PaPt2Zn [R-3m] by DFT (r2SCAN) => product of resistivity and electron mean free path along the least favourable axis 17.4 ×10⁻¹⁶ Ω m²
TlInAt2 [R-3m] by r2SCAN+rVV10 => mh (∥ ab) 0.29 m0, effective mass of holes in the c direction 0.26 m0
Ba2GeBi5 [I4mm] by r2SCAN+rVV10 => Bi 6s electron count per atom (filled states) 1.9, centroid of the occupied Bi 6s PDOS (EF = 0) -10.78 eV, Bi 6p electron count per atom (filled states) 3.5, centroid of the occupied Bi 6p PDOS (EF = 0) -2.41 eV
Co3IrSi2 [Pmc21] by DFT (r2SCAN) => magnetic moment 0.00 μ_B/atom
Ag3CuCl8 [C2/m] by r2SCAN+rVV10 => effective mass of holes in the c direction 1.6 m0, hole eff. mass (b direction) 2.1 m0
ScCr6Si6 [P6/mmm] by DFT (r2SCAN) => Sc-3d N(EF) per eV per Sc atom 0.43, Cr-3d N(EF) per eV per Cr atom 0.91, Si-3p N(EF) per eV per Si atom 0.10
Ba3In2Si2 [Immm] by DFT (r2SCAN) => atomic volume 34.1 Å³/atom
Hf5Ru6Sb [Immm] by DFT (r2SCAN) => minimum hafnium–ruthenium bond distance d_min 2.78 angstrom, minimum ruthenium–antimony bond distance d_min 2.79 angstrom
GaNbF6 [P312] by DFT (r2SCAN) => K0 11 GPa
CuRuO4 [P21/c] by r2SCAN+U => site-projected magnetic moment of Cu -0.53 μ_B, site-projected magnetic moment of Ru 0.67 μ_B
Sc4AuC2Bi [P-6m2] by DFT (r2SCAN) => plasma frequency 3.83 eV, Fermi velocity vF (rms) 5.08 ×10⁵ m/s, product of electrical resistivity ρ and carrier mean free path λ 20.6 ×10⁻¹⁶ Ω m², minimum unscreened plasma frequency 1.01 eV, plasma frequency along the direction where it is highest 4.64 eV, resistivity × MFP along the best axis 14.3 ×10⁻¹⁶ Ω m²
TiNbPdZn [P4mm] by DFT (r2SCAN) => Nb quadrupolar coupling constant CQ (absolute value) 4.86 MHz, Nb NQR frequency ν_NQR (highest line) 0.809 MHz, principal EFG component Vzz at the Pd site 2.78 ×10²¹ V/m², palladium electric field gradient (EFG) asymmetry parameter 0.00, Pd quadrupolar coupling constant CQ (absolute value) 44.4 MHz, Pd NQR frequency ν_NQR (highest line) 13.3 MHz
Hf2TiCo2Si3 [Cmcm] by DFT (r2SCAN) => Ti quadrupolar coupling constant CQ (absolute value) 15.7 MHz, Ti NQR frequency ν_NQR (highest line) 3.06 MHz, principal EFG component Vzz at the Co site -3.94 ×10²¹ V/m², cobalt electric field gradient (EFG) asymmetry parameter 0.93, Co quadrupolar coupling constant CQ (absolute value) 40.0 MHz, Co NQR frequency ν_NQR (highest line) 7.78 MHz
LaBi3Se6 [P21/m] by r2SCAN+rVV10 => heat of formation -0.92 eV atom⁻¹
Y3CrAl3Ge2 [P-62m] by DFT (r2SCAN) => atomic volume 20.0 Å³/atom
Na2AcPuTe4 [P2/m] by r2SCAN+rVV10 => mean atoms-in-molecules (AIM) charge on Na 0.86 e, mean atoms-in-molecules (AIM) charge on Ac 1.90 e, mean atoms-in-molecules (AIM) charge on Pu 1.63 e, mean atoms-in-molecules (AIM) charge on Te -1.31 e
YCu2In [P63/mmc] by DFT (r2SCAN) => principal EFG component Vzz at the In site 16.9 ×10²¹ V/m², indium electric field gradient (EFG) asymmetry parameter 0.00, In quadrupolar coupling constant CQ (absolute value) 316 MHz, In NQR frequency ν_NQR (highest line) 52.6 MHz
Eu2LuS3 [P-3m1] by DFT (r2SCAN) => minimum lutetium–sulfur bond distance d_min 2.73 angstrom, minimum europium–sulfur bond distance d_min 2.87 angstrom
K3NbTe2S2 [Fmm2] by r2SCAN+rVV10 => heat of formation -1.19 eV atom⁻¹
Nd3CuGeS7 [P63] by DFT (r2SCAN) => mean atoms-in-molecules (AIM) charge on Nd 1.98 e, mean atoms-in-molecules (AIM) charge on Cu 0.39 e, mean atoms-in-molecules (AIM) charge on Ge 1.44 e, mean atoms-in-molecules (AIM) charge on S -1.11 e
Ca2Ir3PdSi4 [P-4m2] by DFT (r2SCAN) => mean Bader atomic volume of calcium 12.5 Å³, mean Bader atomic volume of iridium 25.6 Å³, mean Bader atomic volume of palladium 18.9 Å³, mean Bader atomic volume of silicon 12.0 Å³
Cs2TeS4 [C2/m] by r2SCAN+rVV10 => calculated lowest direct energy gap with spin–orbit effects 1.83 eV
Mo2CoRh [Pmmm] by DFT (r2SCAN) => heat of formation -0.01 eV atom⁻¹
Co2VGa [Fm-3m] by DFT (r2SCAN) => reflectance at 450 nm 63 %, reflectance at 550 nm 64 %, reflectance at 633 nm 65 %, reflectance at 650 nm 63 %
C3H15Cl3MnNO3P [P21] by r2SCAN+rVV10 => energy above the hull (EAH) 58 meV per atom, cohesive energy Ec 3.81 eV atom⁻¹, calculated density 1.85 g/cm³
Rb3Pu2HfTe6 [C2/m] by r2SCAN+rVV10 => transport spin polarization 100 %
La8Al3Ge9 [C2/m] by DFT (r2SCAN) => magnetic moment 0.07 μ_B/atom
Y8GaGe3Se4 [R-3m] by r2SCAN+rVV10 => atomic volume 24.7 Å³/atom
Y2AgS [Cmcm] by DFT (r2SCAN) => unscreened intraband plasma energy 3.43 eV, lowest bare plasma energy over all polarisations 1.97 eV, energy of the lowest plasmon mode 12.08 eV, −ε′/ε″ (633 nm) 0.93, absorptance averaged over the solar spectrum in the opaque limit 42 %, VLT (10 nm film) 52 %
Sr2Os3B5 [C2] by DFT (r2SCAN) => DOS at the Fermi level (SOC included) 0.34 per eV per atom
GaGeO3 [P-31m] by GW (G0W0@r2SCAN) => calculated smallest direct band-gap energy Eg,dir 4.83 eV, Z_VBM 0.79, quasiparticle renormalization factor Z at the CBM 0.83, calculated band-gap energy (incl. SOC) 4.76 eV, calculated lowest direct energy gap with spin–orbit effects 4.83 eV
NbNi2Zn [Fm-3m] by DFT (r2SCAN) (remark: metallic, and in good metals electrons carry most of the heat) => B/G 3.77, longitudinal acoustic velocity 5.48 km s⁻¹, transverse speed of sound 2.42 km s⁻¹, Debye sound velocity vD 2.74 km s⁻¹, T_Debye 347 K, minimal lattice thermal conductivity (k_min) 1.0 W/(m·K)